According to RPBE, Si substituting for Al at the Σ3 (112)[1-10] symmetric tilt grain boundary in L1_2 Al₃Sc (areal solute density 1/1.64 nm⁻²) (remark: not checked against measurements) has a solute binding energy at the most stable site relative to a substitutional site in bulk Al₃Sc, negative if bound of -0.58 eV.